{"formula": "ordered In0.25Al0.75Se", "sg": "#186", "case": "at 1.5 GPa", "xc": "r2SCAN+D3(BJ)", "cell volume per atom [Å³ per atom]": 25}